Computed values

RPBE predicts that monoclinic NiIrTi2Si2 [P2_1/m] (remark: doubtful: it includes the strain energy of another functional's geometry) has a formation energy per atom of -0.88 eV per atom. r²SCAN predicts that cubic InKNa2F6 [Fm-3m] has a density ρ of 2.860 g cm⁻³, a mean nearest-neighbour (NN) spacing of 2.326 Å, a lattice parameter a of 9.000 Å and an average of the 12 shortest interatomic distances from the Na site of 3.187 Å. PBEsol predicts that trigonal SnNb2O6 [P-3m1] has a harmonic average of the effective mass of holes over crystal directions of 1.592 m_e. PET-OMat-S (machine-learned potential) predicts that tetragonal CdZnO2 [P4/mmm] has a B0 of 137 GPa. PBEsol predicts that ScPb2AsO6 [P4/mmm] has a formation energy per atom of -1.74 eV per atom. PBE gives hexagonal MoWSb2 [P-6m2] a formation energy per atom of 0.48 eV per atom. HSE06@PBE predicts that an atomically thin sheet of As2Te3 has a calculated min. direct gap of 1.167 eV. PBEsol gives hexagonal In2CuGeO6 [P-6m2] an electronic DOS in a window of about ±0.2 eV centered on the Fermi energy of 0.122 states/eV per atom, a spin polarization P close to the Fermi level of 12.64 % and a largest atomic spin magnetic moment of 0.603 μ_B. PBE predicts that tetragonal MgBa2Cl4I2 [I4/mmm] has a volume per atom of 39.3 Å³ per atom. PBE gives rhombohedral MoWTaN3 [R3] (ε_biax = +1.5% in the (0001) plane) a frequency of the lowest Γ-point optical mode (negative values denote imaginary frequencies) of 143.6 cm⁻¹. PBEsol predicts that orthorhombic TiMgK2O4 [Pmm2] has a calculated band gap of 0.51 eV. PBE predicts that tetragonal AsNbO4 [P-4m2] (remark: doubtful: the gap is so narrow that the bands may be crossed or inverted) has a calculated band gap of 0.07 eV.